Formula  System  Theory  Remark  Surface-normal KE of Al(OH) at 120.03 fs [eV]  Surface-normal KE of Al(OH) at 150.03 fs [eV]  Surface-normal KE of Al(OH) at 181.53 fs [eV]
mixed OH/H2O-terminated AlN(0001), 3:1 OH:H2O over the top Al atoms  recoil ejection of Al(OH) from the surface, 12.62 eV center-of-mass recoil of Al(OH) along the outward normal, with its Al atom 2.28 Å below the highest atom and 3 Al-N bonds to the substrate, cell area 1.00 nm², T = 0 K, one trajectory  r2SCAN molecular dynamics  may be off, as the trajectory didn't conserve energy well  0.55  0.61  0.62